First-principles data

We ran r²SCAN+rVV10//rev-vdW-DF2 on the reaction HN(CH3)2* → N(CH3)2* + H* on Si-terminated tetragonal MoSi2(112) precovered with 2.4 N(CH3)2 per nm² (1.24 nm² cell) (remark: the same calculation in rev-vdW-DF2 missed its lab check on clean surfaces' barriers) and found that its activation barrier from the adsorbed reactant is 1.19 eV, its reverse activation barrier from the separately adsorbed products is 1.28 eV and its energy of the transition state less that on the clean surface, both relative to the gas is 0.20 eV. When the reaction AlH3I* → AlH2I* + H* on Al-terminated Al3Ta(110) is calculated with rev-vdW-DF2 (remark: this method missed its lab check), the activation barrier from the adsorbed reactant is 0.23 eV. We ran rev-vdW-DF2 on the dissociation of adsorbed CHCCH into adsorbed CHC and CH on the Al-terminated RuAl(100) surface (remark: this method missed its lab check) and found that its activation barrier from the adsorbed reactant is 1.41 eV. When AlCl_ads → Al_ads + Cl_ads on the (321) surface of molybdenum is calculated with rev-vdW-DF2 (remark: this method missed its lab check), the activation barrier from the adsorbed reactant is 0.07 eV and the energy of the transition state relative to the gas-phase reactant is -3.56 eV.